Computed values

r2SCAN predicts that Ta₄CN₃ in Pm, No. 6 has an electron-phonon coupling strength λ of 1.565 and an average distance an electron travels between collisions at 300 K of 1.626 nm. optPBE-vdW gives orthorhombic SiS₂ (-1.5% [100] uniaxial strain) a lowest zone-centre optic mode frequency (negative when imaginary) of 81.53 cm^-1.